Simulation summary

According to r²SCAN ΔSCF on r²SCAN+rVV10 geometries, a surface Zn atom (bonded to 3 O, and to C of the adsorbate; 1.6 Å below the adsorbate-free surface's top heavy atom) beside intact adsorbed InEt3 on bare non-crystalline InGaZnO4 (0.86 nm⁻² coverage) (remark: its lab check passed, but had no case like this; one small patch, and a learned potential made the glass; at best metastable, as a reacted form is lower) has a Zn 2p3/2 BE shift from the substrate signal of 0.14 eV, a Zn 2p3/2 BE shift from the substrate line (initial-state part only) of 0.27 eV and a Zn 2p3/2 core-level shift from the substrate line (final-state part only) of -0.13 eV.